First-principles data

ZrOsSi in Pnma, 189Os Mössbauer spectroscopy / r2SCAN / Os isomer shift relative to a ¹⁸⁹Ir source -0.22 mm/s / signed quadrupole coupling constant (QCC) of Os -8.27 mm/s / electric field gradient V_zz at Os -11.6 ×10²¹ V/m² / η of the EFG at Os 0.83
Nb4VW3 in Pmmm / r2SCAN / universal anisotropy index A^U 0.56
La7P5S in Cmcm / r2SCAN+rVV10 / cell volume per atom 28 Å³ per atom
TlAuI2Br6 in P-1 / r2SCAN+rVV10 / η of the EFG at Tl 0.18 / electric field gradient V_zz at Au -5.04 ×10²¹ V/m² / η of the EFG at Au 0.39 / magnitude of the Au quadrupole coupling constant 66.7 MHz / max. NQR freq. (Au) 34.2 MHz
Y8PtAg2 in C2/m / r2SCAN / ρλ along the worst axis 69.3 ×10⁻¹⁶ Ω m²
In0.1875Al0.6875Ga0.125As0.3125P0.6875/AlAs on GaAs(001) / HSE06 with spin–orbit coupling / conduction band discontinuity ΔE_c (positive if higher in AlAs) 0.022 eV
HfV2O7 (hafnium pyrovanadate) in Pa-3, point defect Si_V, in the growth regime where the defect forms most readily / r2SCAN with HSE06 band edges (remark: further charges may be stable) / E_form (E_F at midgap) 1.49 eV
La3Ir2In3 in C2/m / r2SCAN / electric field gradient V_zz at Ir 48.7 ×10²¹ V/m² / η of the EFG at Ir 0.38 / magnitude of the Ir quadrupole coupling constant 961 MHz / max. NQR freq. (Ir) 492 MHz
Hf2Rh5Ir in Pbam / r2SCAN / electric field gradient V_zz at Hf 1.45 ×10²¹ V/m² / η of the EFG at Hf 0.14 / magnitude of the Hf quadrupole coupling constant 118 MHz / max. NQR freq. (Hf) 25.3 MHz / electric field gradient V_zz at Ir -7.25 ×10²¹ V/m² / η of the EFG at Ir 0.09
RbEuTiO4 in P4/nmm / HSE06 / calculated VBM–CBM gap 2.8 eV
SnSb2Te4 in R-3m, point defect V_Sb^{0}, antimony chemical potential at its upper limit / r2SCAN+rVV10 (remark: ends as Sn on Sb's site, 4.6 Å from a vacancy of Sn) / E_f 0.0 eV
Sr8Fe2Ru2O13 in C2/m / r2SCAN with spin–orbit coupling / magnetic anisotropy constant K 0.62 MJ/m³ / anisotropy energy E_ani 0.36 meV per magnetic atom